When Zn$_3$Al in C2/m (+2% biaxial strain parallel to (010)) is calculated with HSE, the theoretical VBM–CBM gap is 0.00 eV.

We ran HSE06+D3 on HgAlSI in P3m1 and found that its theoretical min. direct gap is 1.500 eV.

When Mn$_3$Pt in Pm-3m (+1% biaxial strain parallel to (110)) is calculated with GGA-PBEsol (remark: doubtful), the ρ is 12.43 g/cm3, the mean nearest-neighbour distance is 2.566 angstrom, the shortest Mn–neighbor distance in the first coordination shell is 2.566 angstrom, the longest Mn–neighbour distance in the first coordination sphere is 2.582 angstrom and the out-of-plane strain normal to (110) is 1.647 %.

When Pb$_3$Sn$_2$Se$_2$Te$_3$ in R3m is calculated with HISS, the theoretical VBM–CBM gap is 0.55 eV.

We ran GGA-PBEsol on ordered Cs$_{0.2}$Rb$_{0.8}$Cl in Immm and found that its conduction-band effective mass is 0.41 m₀.

We ran rev-vdW-DF2 on CeSnO$_4$ in P4/mmm (under biaxial strain of -4.5% in the (001) plane, other dimensions fixed) and found that its energy relative to the unstrained structure is 75.63 meV per atom and its average in-plane stress (σ$_{xx}$ + σ$_{yy}$)/2 (tensile > 0) is -23.39 GPa.

When Sc$_2$SnSi$_3$O$_{11}$ in P1 is calculated with rVV10, the volume per atom is 14.7 Å3/atom.

When GeSi$_5$ in C2/m is calculated with LDA (remark: doubtful: it includes the strain energy of another functional's geometry), the ΔH$_f$ is 0.01 eV/atom.

When PbLaS$_2$F in P4/nmm is calculated with r²SCAN+SOC (remark: doubtful: the gap is so narrow that the bands may be inverted), the hole effective mass (harmonic mean over directions) is 0.973 m₀.

When PbSn$_2$ZnSe$_3$S in Cm is calculated with GGA-PBEsol (remark: doubtful), the conduction-band effective mass is 0.37 m₀.

When TiSnS$_2$Te$_2$ in C2 is calculated with PET-OMat-S (machine-learned potential) (remark: without LO-TO splitting), the highest optical phonon frequency at Γ is 424 cm^-1.

When HfRhCo$_4$ in F-43m (lattice fixed to that of NbRhCo$_4$) is calculated with GGA-PBEsol, the theoretical VBM–CBM gap is 0.00 eV.